LaAu2AlSi (P4/nmm) / r²SCAN (remark: metallic, and in good metals electrons carry most of the heat) / bulk over shear modulus 2.17 / longitudinal sound speed 4.31 km/s / transverse sound speed 2.31 km/s / mean sound speed 2.58 km/s / Debye temperature 282 K / minimum lattice thermal conductivity 0.67 W/(m K)
Sr3AlN3 (P63/m) / r²SCAN / bulk over shear modulus 1.68 / longitudinal sound speed 5.25 km/s / transverse sound speed 3.03 km/s / mean sound speed 3.36 km/s / Debye temperature 374 K / minimum lattice thermal conductivity 0.88 W/(m K)
TiNi5P (P4/mmm) / r²SCAN (remark: metallic, and in good metals electrons carry most of the heat) / bulk over shear modulus 2.61 / longitudinal sound speed 6.39 km/s / transverse sound speed 3.22 km/s / mean sound speed 3.61 km/s / Debye temperature 475 K / minimum lattice thermal conductivity 1.4 W/(m K)
SrLaCuSe3 (Cmcm) / r2SCAN+rVV10 / bulk over shear modulus 3.54 / longitudinal sound speed 3.46 km/s / transverse sound speed 1.57 km/s / mean sound speed 1.77 km/s / Debye temperature 177 K / minimum lattice thermal conductivity 0.42 W/(m K)
TiMn4Al3 (P4/mmm) / r²SCAN (remark: metallic, and in good metals electrons carry most of the heat) / bulk over shear modulus 2.37 / longitudinal sound speed 5.28 km/s / transverse sound speed 2.74 km/s / mean sound speed 3.07 km/s / Debye temperature 377 K / minimum lattice thermal conductivity 1.0 W/(m K)
Ti3PtAl2C (Fd-3m) / r²SCAN (remark: metallic, and in good metals electrons carry most of the heat) / bulk over shear modulus 1.72 / longitudinal sound speed 6.82 km/s / transverse sound speed 3.90 km/s / mean sound speed 4.34 km/s / Debye temperature 536 K / minimum lattice thermal conductivity 1.4 W/(m K)
Y2WIr3 (P63/mmc) / r²SCAN (remark: metallic, and in good metals electrons carry most of the heat) / bulk over shear modulus 2.49 / longitudinal sound speed 4.69 km/s / transverse sound speed 2.40 km/s / mean sound speed 2.69 km/s / Debye temperature 304 K / minimum lattice thermal conductivity 0.76 W/(m K)
Sr(OH)Cl·4H2O (P-1) / r2SCAN+rVV10 / bulk over shear modulus 2.66 / longitudinal sound speed 4.84 km/s / transverse sound speed 2.42 km/s / mean sound speed 2.71 km/s / Debye temperature 380 K / minimum lattice thermal conductivity 1.2 W/(m K)
Ti3PdZn4 (P4/mmm) / r²SCAN (remark: metallic, and in good metals electrons carry most of the heat) / bulk over shear modulus 2.69 / longitudinal sound speed 5.14 km/s / transverse sound speed 2.56 km/s / mean sound speed 2.88 km/s / Debye temperature 347 K / minimum lattice thermal conductivity 0.94 W/(m K)
GeSbS (C2/m) / r2SCAN+rVV10 / bulk over shear modulus 2.57 / longitudinal sound speed 2.96 km/s / transverse sound speed 1.50 km/s / mean sound speed 1.68 km/s / Debye temperature 169 K / minimum lattice thermal conductivity 0.38 W/(m K)
C6H18O8P2Zn (C2/c) / r2SCAN+rVV10 / bulk over shear modulus 2.02 / longitudinal sound speed 3.93 km/s / transverse sound speed 2.15 km/s / mean sound speed 2.40 km/s / Debye temperature 342 K / minimum lattice thermal conductivity 1.1 W/(m K)
CoRh5Al4 (P4/mmm) / r²SCAN (remark: metallic, and in good metals electrons carry most of the heat) / bulk over shear modulus 1.89 / longitudinal sound speed 6.51 km/s / transverse sound speed 3.62 km/s / mean sound speed 4.04 km/s / Debye temperature 509 K / minimum lattice thermal conductivity 1.4 W/(m K)